First-principles data

Q: What does r2SCAN give for monoclinic Tb2Co3Si5 [C2/c]?
A: The states at the Fermi level per eV per atom of its element (Tb 5d) is 0.32, the states at the Fermi level per eV per atom of its element (Co 3d) is 0.53 and the states at the Fermi level per eV per atom of its element (Si 3p) is 0.14.

Q: What does r2SCAN give for NbO2F [Ima2]?
A: The electron density of states mass is 2.7 m_e, the effective density of conduction states at 300 K is 1.1e+20 per cm³, the distance to the next conduction band is 0.40 eV, the hole mass is 2.4 m_e, the hole density of states mass is 6.7 m_e and the effective density of valence states at 300 K is 4.3e+20 per cm³.